Computed values

With GGA-PBEsol, we obtain for cerium-doped ZrO2, monoclinic P21/c polymorph, 12.5% cation-site doping (in-plane lattice fixed to the polar phase's (001) plane at -2% biaxial strain, most stable orientation of this phase, one Zr28Ce4O64 special quasirandom structure) (remark: not checked against measurements; the monoclinic phase is strongly distorted) a mean static permittivity (at fixed strain) of 22.3, a static permittivity normal to the film (at fixed strain, with its long axis along the film's normal and its twofold axis in the film's plane) of 20.5, a mean optical permittivity of 5.59, a lowest principal static permittivity (at fixed strain) of 20.3, a middle principal static permittivity (at fixed strain) of 21.0 and a highest principal static permittivity (at fixed strain) of 25.7.

Calculations on monoclinic Hf0.5Zr0.5O2 (P21/c) with uncompensated O vacancies on 1.56% of O sites (zero stress, one Hf16Zr16O63 special quasirandom structure (SQS)) with GGA-PBEsol (remark: not checked against measurements) yield a mean static permittivity (at fixed strain) of 19.4, a mean optical permittivity of 5.33, a lowest principal static permittivity (at fixed strain) of 15.8, a middle principal static permittivity (at fixed strain) of 20.1 and a highest principal static permittivity (at fixed strain) of 22.4.

Calculations on tetragonal Hf0.5Zr0.5O2 in P42/nmc with Al at 6.25% and Y at 6.25% of the cation sites and O vacancies at 3.12% of the O sites for charge neutrality (zero stress, one Hf14Zr14Al2Y2O62 special quasirandom structure (SQS)) with HSE (remark: the same calculation in r2SCAN+rVV10 missed its lab check; the tetragonal cell is distorted, and is tetragonal only on average) yield a mean static permittivity (at fixed strain) of 26.9, a lowest principal static permittivity (at fixed strain) of 23.2, a middle principal static permittivity (at fixed strain) of 26.8 and a highest principal static permittivity (at fixed strain) of 30.7.

With HSE, we obtain for t-phase HfO2 (P42/nmc) with 18.8% Al (cation-site basis) and 4.69% compensating O vacancies (O-site basis) (zero stress, one Hf26Al6O61 special quasirandom structure (SQS)) (remark: the same calculation in r2SCAN+rVV10 missed its lab check; the tetragonal cell is distorted, and is tetragonal only on average) a mean static permittivity (at fixed strain) of 23.3, a lowest principal static permittivity (at fixed strain) of 17.8, a middle principal static permittivity (at fixed strain) of 23.2 and a highest principal static permittivity (at fixed strain) of 29.0.

Calculations on a (110) superlattice of rock-salt MgO and BeO (3 and 1 cation planes in turn, stress-free, space group Pm, pseudocubic axes a ≤ b, single domain at 0 K and fixed strain) with DFT-LDA (remark: not checked against measurements; r2SCAN+rVV10 misses the rise in permittivity seen in real (Be,Mg)O films) yield a mean static permittivity of 9.05, a static permittivity normal to the layers of 8.06, a static permittivity along a of 8.60, a static permittivity along b of 8.60 and a static permittivity along c of 9.95.

Calculations on anatase TiO2:N,H (1 N replacing O, 1 interstitial H, 16-formula-unit cell) (lowest arrangement found, stress-free, space group Pm, the ideal anatase cell's axes a ≤ b, single domain at 0 K and fixed strain) with GGA-PBEsol (remark: the same calculation in r2SCAN+rVV10 missed its lab check) yield a mean static permittivity of 50.8, a static permittivity along a of 58.9, a static permittivity along b of 63.9 and a static permittivity along c of 29.6.

Calculations on t-phase HfO2 (P42/nmc) with 12.5% Gd (cation-site basis) and 3.12% compensating O vacancies (O-site basis) (zero stress, one Hf28Gd4O62 special quasirandom structure (SQS)) with DFT-LDA (remark: the same calculation in r2SCAN+rVV10 missed its lab check; the tetragonal cell is distorted, and is tetragonal only on average; the cell is held, and may deform if free) yield a mean static permittivity (at fixed strain) of 32.7, a lowest principal static permittivity (at fixed strain) of 29.3, a middle principal static permittivity (at fixed strain) of 30.9 and a highest principal static permittivity (at fixed strain) of 38.0.

Calculations on the perovskite phase of SrTiO3 ((111) film at 0% biaxial strain, space group Cc, pseudocubic axes a ≤ b ≤ c, single domain at 0 K and fixed strain) with GGA-PBEsol (remark: the same calculation in r2SCAN+rVV10 missed its lab check; functionals disagree over twofold along one direction; functionals disagree on whether it's polar; the cell is polar, so this may be a frozen ferroelectric's response; its symmetry isn't settled; omits the quantum motion that keeps real SrTiO3 non-polar) yield a mean static permittivity of 303, a static permittivity normal to the film of 161, a static permittivity along a of 282, a static permittivity along b of 307 and a static permittivity along c of 319.

With GGA-PBEsol, we obtain for (Al, P) co-doped rutile TiO2 with 1 Al and 1 P on Ti sites in 8 formula units (lowest in energy of the configurations sampled, zero-stress P1 structure, undistorted rutile axes a ≤ b, monodomain at 0 K with strain held fixed) (remark: the same calculation in r2SCAN+rVV10 missed its lab check; the cell is polar, so this may be a frozen ferroelectric's response; undoped rutile TiO2 comes out much too soft) a mean static permittivity of 44.3, a static permittivity along a of 36.2, a static permittivity along b of 45.1 and a static permittivity along c of 51.7.

Calculations on the P21/c monoclinic phase of HfO2 with Sr dopants at 3.12% of cation sites and charge-neutralizing O vacancies at 1.56% of sites (in-plane lattice fixed to the polar phase's (001) plane at +3% biaxial strain, most stable orientation of this phase, one Hf31SrO63 special quasirandom structure) with GGA-PBEsol (remark: not checked against measurements) yield a mean static permittivity (at fixed strain) of 18.8, a static permittivity normal to the film (at fixed strain, with its long axis in the film's plane and its twofold axis in the film's plane) of 20.6, a mean optical permittivity of 4.87, a lowest principal static permittivity (at fixed strain) of 16.1, a middle principal static permittivity (at fixed strain) of 19.7 and a highest principal static permittivity (at fixed strain) of 20.6.

With DFT-LDA, we obtain for rutile TiO2 with 2 Y for Ti and 2 interstitial H in 8 formula units (lowest arrangement found, stress-free, space group Ima2, the ideal rutile cell's axes a ≤ b, single domain at 0 K and fixed strain) (remark: the same calculation in r2SCAN+rVV10 missed its lab check; undoped rutile TiO2 comes out much too soft) a mean static permittivity of 43.7, a static permittivity along a of 38.9, a static permittivity along b of 38.9 and a static permittivity along c of 53.2.

With GGA-PBEsol, we obtain for the tetragonal polymorph of ZrO2 (P42/nmc) with 12.5% of its cation sites taken by Al and 6.25% by W (zero stress, one Zr26Al4W2O64 special quasirandom structure (SQS)) (remark: the same calculation in r2SCAN+rVV10 missed its lab check; the tetragonal cell is distorted, and is tetragonal only on average) a mean static permittivity (at fixed strain) of 33.1, a lowest principal static permittivity (at fixed strain) of 20.6, a middle principal static permittivity (at fixed strain) of 31.6 and a highest principal static permittivity (at fixed strain) of 47.1.

With HSE, we obtain for t-phase Hf0.5Zr0.5O2 (P42/nmc) with 9.38% Ba (cation-site basis) and 4.69% compensating O vacancies (O-site basis) (zero stress, one Zr15Hf14Ba3O61 special quasirandom structure (SQS)) (remark: the same calculation in r2SCAN+rVV10 missed its lab check; the tetragonal cell is distorted, and is tetragonal only on average) a mean static permittivity (at fixed strain) of 29.5, a lowest principal static permittivity (at fixed strain) of 25.4, a middle principal static permittivity (at fixed strain) of 30.2 and a highest principal static permittivity (at fixed strain) of 32.7.

Calculations on anatase-phase TiO2 in which tin replaces 7 of the titanium atoms in 8 formula units (single SQS, relaxed to zero stress, space group P-42m, ideal anatase axes with a ≤ b, single domain at 0 K and constant strain) with DFT-LDA (remark: the same calculation in r2SCAN+rVV10 missed its lab check) yield a mean static permittivity of 11.2, a static permittivity along a of 12.0, a static permittivity along b of 12.0 and a static permittivity along c of 9.46.

With GGA-PBEsol, we obtain for titanium-doped Hf0.5Zr0.5O2, monoclinic P21/c polymorph, 25% cation-site doping (zero stress, one Hf12Zr12Ti8O64 special quasirandom structure (SQS)) a mean static permittivity (at fixed strain) of 23.4, a lowest principal static permittivity (at fixed strain) of 17.9, a middle principal static permittivity (at fixed strain) of 24.1 and a highest principal static permittivity (at fixed strain) of 28.1.

With GGA-PBEsol, we obtain for tetragonal (P42/nmc) Hf0.5Zr0.5O2 with Gd on 6.25% of the cation sites and compensating vacancies on 1.56% of the O sites (clamped to the polar phase's (001) plane at -2% biaxial strain, in its own lowest orientation, one quasi-random Hf15Zr15Gd2O63 cell) (remark: the same calculation in r2SCAN+rVV10 missed its lab check) a mean static permittivity (at fixed strain) of 41.1, a static permittivity normal to the film (at fixed strain, with its fourfold axis along the film's normal) of 22.7, a lowest principal static permittivity (at fixed strain) of 22.6, a middle principal static permittivity (at fixed strain) of 45.2 and a highest principal static permittivity (at fixed strain) of 55.4.

Calculations on monoclinic (P21/c) ZrO2 with Ce on 6.25% of the cation sites (clamped to the polar phase's (111) plane at +1% biaxial strain, in its own lowest orientation, one quasi-random Zr30Ce2O64 cell) with DFT-LDA (remark: not checked against measurements) yield a mean static permittivity (at fixed strain) of 21.9, a static permittivity normal to the film (at fixed strain, with its long axis at about 55° to the film's normal, its twofold axis at about 55° to the film's normal and the normal within its obtuse angle) of 22.9, a mean optical permittivity of 5.66, a lowest principal static permittivity (at fixed strain) of 19.9, a middle principal static permittivity (at fixed strain) of 22.1 and a highest principal static permittivity (at fixed strain) of 23.8.

With r²SCAN, we obtain for the tetragonal polymorph of ZrO2 (P42/nmc) with 6.25% of its cation sites taken by La and 6.25% by V (zero stress, one Zr28La2V2O64 special quasirandom structure (SQS)) (remark: the same calculation in r2SCAN+rVV10 missed its lab check; the tetragonal cell is distorted, and is tetragonal only on average) a mean static permittivity (at fixed strain) of 40.0, a lowest principal static permittivity (at fixed strain) of 24.5, a middle principal static permittivity (at fixed strain) of 46.9 and a highest principal static permittivity (at fixed strain) of 48.6.

With DFT-LDA, we obtain for (Y, Ta) co-doped rutile TiO2 with 1 Y and 1 Ta on Ti sites in 16 formula units (stress-free monoclinic cell (Cm), most stable ordering examined, axes of the rutile prototype with a ≤ b, constant-strain values for one domain at 0 K) (remark: the same calculation in r2SCAN+rVV10 missed its lab check; the rutile cell can't hold a distortion that may lower it; a very soft mode makes the permittivity uncertain along one axis; functionals disagree on how polar it is; the cell is polar, so this may be a frozen ferroelectric's response; undoped rutile TiO2 comes out much too soft) a mean static permittivity of 680, a static permittivity along a of 429, a static permittivity along b of 429 and a static permittivity along c of 1170.

Calculations on the perovskite phase of LaAlO3 (film with -2% equibiaxial strain in the (001) plane, I4/mcm symmetry, axes apc ≤ bpc, monodomain, cell fully clamped, 0 K) with GGA-PBEsol (remark: not checked against measurements) yield a mean static permittivity of 24.5, a static permittivity normal to the film of 28.5, a static permittivity along a of 22.5, a static permittivity along b of 22.5 and a static permittivity along c of 28.5.

With GGA-PBEsol, we obtain for polar orthorhombic (Pca21) ZrO2 with Ti on 18.8% of the cation sites (stress-free, one quasi-random Zr26Ti6O64 cell) a mean static permittivity (at fixed strain) of 34.4, a static permittivity along the long axis a (at fixed strain) of 26.5, a static permittivity along b (at fixed strain) of 38.9 and a static permittivity along the polar axis c (at fixed strain) of 37.6.

Calculations on tetragonal (P42/nmc) ZrO2 doped with Si on 6.25% of the cation sites, plus uncompensated vacancies on 1.56% of the O sites (zero stress, one Zr30Si2O63 special quasirandom structure (SQS)) with DFT-LDA (remark: the same calculation in r2SCAN+rVV10 missed its lab check) yield a mean static permittivity (at fixed strain) of 34.4, a lowest principal static permittivity (at fixed strain) of 28.1, a middle principal static permittivity (at fixed strain) of 33.2 and a highest principal static permittivity (at fixed strain) of 41.8.

With DFT-LDA, we obtain for monoclinic (P21/c) HfO2 with Ba on 3.12% of the cation sites and compensating vacancies on 1.56% of the O sites (clamped to the polar phase's (001) plane at -3% biaxial strain, in its own lowest orientation, one quasi-random Hf31BaO63 cell) (remark: not checked against measurements) a mean static permittivity (at fixed strain) of 16.8, a static permittivity normal to the film (at fixed strain, with its long axis along the film's normal and its twofold axis in the film's plane) of 14.8, a mean optical permittivity of 5.05, a lowest principal static permittivity (at fixed strain) of 14.4, a middle principal static permittivity (at fixed strain) of 17.6 and a highest principal static permittivity (at fixed strain) of 18.3.

With r2SCAN+rVV10 with PBEsol's Born charges and ε∞, we obtain for TiO2 (rutile) (P42/mnm film in (001) orientation, strained toward RhO2 by 50% of the lattice mismatch, ideal rutile axes labeled so that a ≤ b, one domain, fixed lattice vectors, T = 0 K) (remark: this method missed its lab check; functionals disagree over twofold along one direction; undoped rutile TiO2 comes out much too soft) a mean static permittivity of 227, a static permittivity normal to the film of 304, a static permittivity along a of 188, a static permittivity along b of 188 and a static permittivity along c of 304.